Simulation summary

Crystal; Space group; System; Method; γ_surf [J m-2]; expt.
Sr2Cu(AsO4)2; C2/m, monoclinic; (20-1) face, Sr termination above O; r2SCAN; 0.59; -
TlCu6S4; I4/mmm, tetragonal; (102) face, half a plane of Cu termination above S; r2SCAN; 0.36; -
SnBrCl; Pnma, orthorhombic; (001) face, Br termination above Sn; r2SCAN+rVV10; 0.25; -
Ta; Im-3m; (110) surface, ending in Ta over Ta; r2SCAN; 2.57; Ta (Im-3m): mean surface energy 2.5 J/m² (solid at melting point)
CaAl2Ge2; P-3m1, trigonal; (10-10) face, half a plane of Ca termination above AlGe; r2SCAN; 0.98; -
V6O13; Fmmm; (012) surface, ending in 0.5 O (out of VO) over V; r2SCAN; 1.36; -
YMnSi; P4/nmm, tetragonal; (103) face, Si termination above Y (out of YMn), Mn (out of YMn) and Si; r2SCAN; 1.60; -
Pd2Ag; I4/mmm, tetragonal; (101) face, half a plane of Ag termination above Pd; r2SCAN; 1.54; -
FeGa5; I4/mcm, tetragonal; (001) face, half a plane of Ga termination above 2 Ga; r2SCAN; 0.97; -
ZnV3O8; Iba2; (010) surface, ending in half a plane of O over half a plane of O and O; r2SCAN+U; 0.87; -
InGeTe3; R-3, rhombohedral; (0001) face, 3 Te termination above Ge; r2SCAN+rVV10; 0.14; -
Co-åkermanite (Ca2CoSi2O7); -; (100) face, O termination above Ca; r2SCAN+U; 1.26; -
UPdGe; Pnma, orthorhombic; (001) face, PdGe termination above U; r2SCAN; 1.56; -
BaAuSbTe3; P2_1/m, monoclinic; (10-1) face, Ba termination above Te; r2SCAN+rVV10; 0.45; -
fergusonite LuNbO4; -; (11-1) face, O termination above Lu; r2SCAN; 1.31; -
GeAsTe3; P-31m; (10-13) surface, ending in Te over Te, half a plane of Ge, Te, As, Te and Te; r2SCAN+rVV10; 0.26; -
T-YTaO4; I41/a; (112) surface, ending in O over 2 O; r2SCAN; 1.26; -
C12H12Br3N2Sb; P-1, triclinic; (-111) face, H (out of CH2) termination above H, half a plane of H, half a plane of H, CH (out of CH2) and C; r2SCAN+rVV10; 0.13; -
Ba3AgBiO6; R-3c; (01-12) surface, ending in half a plane of Bi over O; r2SCAN; 0.91; -
NaBa4Sb3O12; Im-3m; (100) surface, ending in half a plane of Ba4O2 over O; r2SCAN; 1.14; -
Ca2Pt2Ag; Immm; (011) surface, ending in half a plane of Ag over Pt; r2SCAN; 1.05; -
MnCo2Ga3; P4/mmm, tetragonal; (001) face, half a plane of Mn termination above Ga; r2SCAN; 1.53; -
Y6IrI10; P-1; (010) surface, ending in I over I and Y; r2SCAN+rVV10; 0.18; -
Ca4IrGa; C2/c; (110) surface, ending in CaGa over Ca; r2SCAN; 0.67; -
Ba2AgSi3; Fddd, orthorhombic; (010) face, half a plane of Ba termination above AgSi2; r2SCAN; 0.97; -
TmTl; Pm-3m, cubic; (111) face, half a plane of Tl termination above Tm; r2SCAN; 0.93; -
Li2SnF6; P4_2/mnm, tetragonal; (110) face, F (out of 3 F) termination above 2 F (out of 3 F) and Li4Sn2F6; r2SCAN; 0.36; -
NiTe2; Pa-3; (100) surface, ending in Te over Ni; r2SCAN; 0.37; -
YCu2Ge2; I4/mmm, tetragonal; (001) face, half a plane of Y termination above Ge; r2SCAN; 1.53; -
CaZn7O8; P3m1, trigonal; (11-20) face, half a plane of Zn4O2 termination above O; r2SCAN; 0.93; -
RuO2; Pa-3, cubic; (111) face, 3 O termination above O; r2SCAN; 1.46; -
double perovskite La2MgPtO6; -; (111) face, O termination above 3 O; r2SCAN; 1.59; -